First-principles data

- C vacancy with added 2 H near the interface of SiO2 on the polar faces of 4H-SiC, d = 3.8 Å into 4H-SiC, interface 1: SiO2/Si-face 4H-SiC(0001): r2SCAN meta-GGA (remark: one site in one model; shallow levels aren't counted) thermodynamically stable charge state with EF at the 4H-SiC valence band maximum 2 e, most stable charge state when EF lies at the CBM of 4H-SiC -2 e